First-principles data

HSE06 on r2SCAN geometries run on amorphous indium gallium zinc oxide with an atomic ratio of In:Ga:Zn = 10:1:1, Ga atom (bonded to 4 O; 2.35 Å from the defect) at interstitial H (charge -1; as a hydroxyl; nearest metals Ga at 2.4 Å, In at 2.4 Å, Zn at 2.6 Å, In at 2.8 Å and In at 3.1 Å) (remark: such values missed their lab check; a learned potential made the glass; metals trap two of the electrons, and in HSE06 such forms are almost never as stable as charge +1; includes a lasting rearrangement of the glass) finished: quadrupole coupling C_Q of ⁷¹Ga = 19.7 MHz
rev-vdW-DF2 with HSE06 band edges run on rutile TiO2 (P42/mnm), chromium at an interstitial site (Cr_i), with the pure elements as reservoirs (remark: a lower state may be missing; not checked against measurements) finished: formation energy with Fermi level in mid gap = -2.79 eV, most stable charge with Fermi level in mid gap = 3 e